Simulation summary

formula	space group	case	theory	remark	result
AgSn2	Fm-3m	+0.8% biaxial strain in the (111) plane	PBEsol	doubtful	DOS within ~0.2 eV of EF 0.517 states/eV per atom; avg. Fermi velocity vF 10.27 10⁵ m/s
MgHg2S3	Imm2	-	r2SCAN	-	unit cell dimension a 4.144 angstrom; b lattice parameter 12.37 angstrom; c lattice constant 5.810 angstrom; theoretical density 5.818 g/cm³; nearest-neighbor distance averaged over all atoms 2.488 angstrom
TiTaRu4Al2	P4/mmm	-	HSE06	-	DOS within ~0.2 eV of EF 0.467 states/eV per atom
SnHgSeTe	Pmc2_1	-	r2SCAN+rVV10	-	lowest optical phonon frequency at Γ (imaginary shown as negative) 18.28 cm-1